First-principles data

compound; symmetry; case; method; remark; result
monoclinic ordered Sc₀.₇₅Al₀.₂₅N(010) slab; C2/m; thickness t = 7.7 Å; HSE03; -; computed minimum direct band gap 1.452 eV
tetragonal Ge₄SnSiN₈; I4̄; -; GGA-PBE; doubtful; hole effective mass (harmonic mean over directions) 1.490 mₑ
Hf3S3TeSe2; P31m; -; PBE+D3(BJ); -; "ρ 7.090 g/cm^3; mean NN distance 2.596 Å; unit-cell edge length a 6.385 Å; lattice constant c 6.085 Å; average distance from Se to its 3 nearest neighbors 2.673 Å; average distance from Te to its 3 nearest neighbors 2.870 Å"
cubic magnesium arsenide; Pn3̄m; -; GGA-PBEsol; -; "hole effective mass (harmonic mean over directions) 0.491 mₑ; highest Γ-point phonon frequency of the simulation cell 355.8 1/cm"